Calculated properties

Task: estimate the r2SCAN + T-matrix and Boltzmann transport result for a nickel-for-boron substitution (Ni_B) in zinc-blende BAs (defect density 1e20 cm-3, -1 charge state, 2 unpaired spins, electron-phonon scattering not included) (remark: this method missed its lab check on dopants that give free carriers; leaves out scattering by the defect's spin or reorientation).
Answer: mean defect scattering rate of 1.5 THz phonons 90 ns⁻¹, mean defect scattering rate of 2 THz phonons 450 ns⁻¹, mean defect scattering rate of 3 THz phonons 49 ns⁻¹, mean defect scattering rate of 4 THz phonons 110 ns⁻¹, mean defect scattering rate of 6 THz phonons 70 ns⁻¹ and mean defect scattering rate of 8 THz phonons 62 ns⁻¹

Q: What does r²SCAN give for an extra Mo atom in amorphous Nb2O5 (charge +1, Fermi level at mid-gap, mean over cells' lowest sites) (remark: not checked against measurements; a learned potential made the glass)?
A: The E_sol vs. bulk Mo is -0.64 eV and the solution energy relative to a free Mo atom is -6.25 eV.

Q: What does harmonic transition-state theory on optB88-vdW//rev-vdW-DF2 give for the TaN(10-11) surface reaction TaBr2* → TaBr* + Br* (ε phase, N-terminated slab) (remark: the same calculation in rev-vdW-DF2 missed its lab check on barriers)?
A: The log10 of the forward rate constant in s⁻¹ at 200 °C is 12.4, the log10 of the forward rate constant in s⁻¹ at 300 °C is 12.5, the log10 of the forward rate constant in s⁻¹ at 400 °C is 12.5 and the base-10 logarithm of the per-site reverse rate constant in s⁻¹ at 300 °C and unit coverages is 8.7.

Q: What does transition-state theory on HSE06-D3(BJ)//r2SCAN+rVV10 give for the reaction [CH3O3S]* + MoO2Cl2 → Cl* + [CH3O3S]MoO2Cl at a full inhibitor layer of methanesulfonic acid (bound by MeSO3H + OH* → CH3SO3* + H2O; 3.6 per nm²) on amorphous Al2O3 with 7.2 OH/nm² (supercell area 1.11 nm², p_gas = 10 Pa) (remark: not checked against measurements; from a constrained structure, not a true saddle; one patch of a glass that a learned potential made; the slab has a lower form; the true top may be higher; with estimated vibrations)?
A: The log10 of the net turnover frequency in s⁻¹ at 250 °C, neglecting competing reactions is -5.1, the log10 of the net turnover frequency in s⁻¹ at 400 °C, neglecting competing reactions is -2.9 and the log10 of the net turnover frequency in s⁻¹ at 550 °C, neglecting competing reactions is -2.0.

Q: What does BEEF-vdW on rescaled rev-vdW-DF2 geometries give for Si-terminated MnP-type RhSi(011) with Zn substituted for one Rh atom 0.5 Å below the surface (unit cell with b < a < c) (remark: the same calculation in rev-vdW-DF2 missed its lab check on pure metals)?
A: The energy to replace one rhodium atom with zinc using the elemental solids as reservoirs is 1.59 eV and the energy change on moving the impurity to this site from an equivalent site 3.3 Å below the surface is -0.33 eV.

Task: estimate the B3LYP-D4/C-PCM result for the InAs model cluster In(OH)2(H2O)-AsH2 at the third transition state of its indium–arsenic bond cleavage by HBr in aqueous medium (3 further explicit waters, etchant at 1 mol/L, its parts already together, a path on which the metal first binds the new group; at this point: In-As breaks).
Answer: internuclear distance of the scissile In–As bond to the leaving group 3.406 Å and imaginary-mode frequency ν_i (magnitude) 49 cm^-1

Q: What does B2GP-PLYP-D3(BJ)//ωB97X-D3(BJ) give for the reaction TaCl4(NC4H8)(g) + e⁻ → TaCl4⁺(g) + NC4H8(g) + 2e⁻ (ligand: pyrrolidino) (remark: not checked against measurements)?
A: The thermochemical threshold E_th(0 K) is 10.63 eV.

Task: estimate the LAK on r2SCAN geometries result for an O atom (bonded to 2 Ga and 1 Zn; 3.66 Å from the defect) at an O vacancy holding two H (charge 0; as two H on metals; the missing O was bonded to 2 In and 1 Ga; nearest metals Ga at 1.8 Å, In at 2.3 Å, In at 2.4 Å, Ga at 3.2 Å and Ga at 3.4 Å) in low-density amorphous structure of InGaZnO4 at 5.24 grams per cubic centimetre (remark: such values missed their lab check; a learned potential made the glass).
Answer: nuclear quadrupole coupling constant C_Q of ¹⁷O 4.90 MHz